Calculated properties

an independent-particle absorption spectrum (r2SCAN, shifted to HSE06's gap) gives Li$_{3}$NbS$_{4}$ (space group #215) a birefringence at 589 nm of 0.000, a RI at 589 nm of 2.35 and a computed offset of the absorption edge above E$_{g}$ of 0.33 eV. r2SCAN+D4 gives ScOBr (space group #59) (gap: own, wavelength: 589, thickness: 500) a birefringence at 589 nm of 0.235 and an Abbe number V$_{d}$ of 20.2. an independent-particle absorption spectrum (r2SCAN, shifted to HSE06's gap) gives CaSn(AsO$_{4}$)$_{2}$ (space group #12) a birefringence at 589 nm of 0.059, a RI at 589 nm of 1.78 and a computed offset of the absorption edge above E$_{g}$ of 0.53 eV. an independent-particle absorption spectrum (r2SCAN+rVV10, shifted to HSE06's gap) predicts that K$_{2}$S (space group #62) has a birefringence at 589 nm of 0.020, a RI at 589 nm of 1.90 and a computed offset of the absorption edge above E$_{g}$ of 0.10 eV. an independent-particle absorption spectrum (r2SCAN, shifted to HSE06's gap) gives orthorhombic perovskite CdTiO$_{3}$ (space group #62) a birefringence at 589 nm of 0.021, a RI at 589 nm of 2.47 and a computed offset of the absorption edge above E$_{g}$ of 0.21 eV. an independent-particle absorption spectrum (r2SCAN+rVV10, shifted to HSE06's gap) gives GaAl$_{2}$AsSe$_{3}$ (space group #25) a birefringence at 589 nm of 0.009, a RI at 589 nm of 2.75 and a computed offset of the absorption edge above E$_{g}$ of 0.43 eV. an independent-particle absorption spectrum (r2SCAN, shifted to HSE06's gap) gives columbite-type ZrTi$_{2}$O$_{6}$ a birefringence at 589 nm of 0.166, a RI at 589 nm of 2.36 and a computed offset of the absorption edge above E$_{g}$ of 0.05 eV. r2SCAN+rVV10 gives TlPb$_{2}$S$_{2}$Br (space group #12) (gap: own, wavelength: 589, thickness: 500) a birefringence at 589 nm of 0.341. an independent-particle absorption spectrum (r2SCAN+rVV10, shifted to HSE06's gap) gives Ca$_{2}$HfTiN$_{4}$ (space group #25) a birefringence at 589 nm of 0.131, a RI at 589 nm of 2.78 and a computed offset of the absorption edge above E$_{g}$ of 0.06 eV. an independent-particle absorption spectrum (r2SCAN+rVV10, shifted to HSE06's gap) gives KCaTaS$_{4}$ (space group #62) a birefringence at 589 nm of 0.131, a RI at 589 nm of 2.15 and a computed offset of the absorption edge above E$_{g}$ of 0.00 eV. an independent-particle absorption spectrum (r2SCAN+rVV10, shifted to HSE06's gap) predicts that ZnP$_{3}$S$_{3}$ (space group #2) has a birefringence at 589 nm of 0.487, a RI at 589 nm of 2.69 and a computed offset of the absorption edge above E$_{g}$ of 0.05 eV. an independent-particle absorption spectrum (r2SCAN+rVV10, shifted to HSE06's gap) predicts that SiP$_{2}$OF$_{2}$ (space group #2) has a birefringence at 589 nm of 0.527, a RI at 589 nm of 2.46 and a computed offset of the absorption edge above E$_{g}$ of 0.10 eV.